Computed values

Compound; Space group; Case; Theory; Remark; Highest-frequency Γ mode without LO–TO splitting [1/cm]
SnSi6C; Pm; -; DFT-r2SCAN; without LO-TO splitting; 729
D022 VNi3; I4/mmm; -0.8% uniaxial strain along [001]; DFT-PBEsol; without LO-TO splitting; 277